Within DFT (r2SCAN), monoclinic Na₆CdSn₂ in C2/m, No. 12 (at 2 GPa) is found to have a unit cell dimension a of 9.916 Å, a unit-cell edge length b of 5.342 Å, a c-axis length of 8.958 Å, a mass per unit volume of 3.429 g/cm^3, a mean distance to the closest neighbouring atom of 2.972 Å and a shortest Na–neighbor distance in the first coordination shell of 3.073 Å. Within mBJ, trigonal Ba₃As₂S₈ in P3̄m1, No. 164 (+0.75% biaxial strain in the (0001) plane) is found to have a directional harmonic mean hole mass ⟨1/m_h*⟩⁻¹ of 1.012 m_e and a median ħω of optical transitions of 6.930 eV. tetragonal MnFeCoPd in I4̄m2, No. 119 was studied in DFT (PBEsol) (remark: not the ground state), where its magnetic moment equals 1.18 μ_B/atom. MgTaCu4 in F-43m (+1.5% biaxial strain in the (001) plane) was studied in sX-LDA, where its electronic DOS in a window of about ±0.2 eV centered on the Fermi energy equals 0.547 states/eV per atom. Within MS2, trigonal Ti₆C in P3̄1m, No. 162 (on the lattice of Sc6C) is found to have an electronic DOS in a window of about ±0.2 eV centered on the Fermi energy of 1.018 states/eV per atom. monoclinic MgSnSi₂O₇ in C2, No. 5 was studied in DFT (PBEsol), where its ΔH_f equals -2.59 eV atom⁻¹. monoclinic ordered CoSi₀.₅Ge₀.₅ in P2₁, No. 4 (on the lattice of Ru2SiGe) was studied in AM05, where its electronic DOS in a window of about ±0.2 eV centered on the Fermi energy equals 0.630 states/eV per atom. Within HSE12s, monoclinic CoNi₄Cu₂ in C2/m, No. 12 (remark: doubtful) is found to have a V/N of 12.4 A^3/atom. Na2HgSnCl6 in R3 was studied in PET-OMat-S (machine-learned potential), where its single-crystal elastic constant C44 equals 6.65 GPa, its Poisson's ratio from the Hill-averaged bulk and shear moduli equals 0.389, its polycrystalline P-wave velocity equals 3.046 km/s, its transverse sound velocity v_t of the polycrystalline aggregate equals 1.299 km/s and its elastic Debye temperature θ_D equals 144.5 K. tetragonal CaYFe₂O₅ in P4/mmm, No. 123 was studied in DFT (r2SCAN), where its electronic DOS in a window of about ±0.2 eV centered on the Fermi energy equals 0.245 states/eV per atom, its spin polarisation near the Fermi level equals -62.82 % and its largest atomic spin magnetic moment equals 3.618 μB. Within PET-OMAD-S (machine-learned potential), tetragonal ordered Sr₀.₅Ca₀.₅MgCu₂ in P4/mmm, No. 123 (+2% uniaxial strain along [100], other dimensions held) is found to have a strain energy per atom of 1.461 meV/atom and a uniaxial stress (+ tensile, − compressive) of 1.204 GPa. orthorhombic Pt₃CuAl₄ in Pmmm, No. 47 was studied in DFT (r2SCAN) (remark: doubtful: two programs disagree under PBEsol), where its refractive index n (λ = 193 nm) equals 1.861. Within r2SCAN+D3(BJ), monoclinic C₂₆H₂₈N₄O₂ in P2₁/c, No. 14 (at 1 GPa) (remark: without LO-TO splitting) is found to have an ω_max(Γ) of 3238 cm^-1. orthorhombic MgCoPI in Pmm2, No. 25 was studied in DFT (r2SCAN), where its magnetic moment equals 0.61 μ_B/atom. Within r2SCAN+D3(BJ)-ATM, Nb2WVS8 in Pmm2 is found to have a ΔH_f of -1.16 eV atom⁻¹. tetragonal Ba₂TaPt₄Si₃ in P4̄m2, No. 115 was studied in DFT (r2SCAN), where its bulk modulus B_0 equals 116 GPa.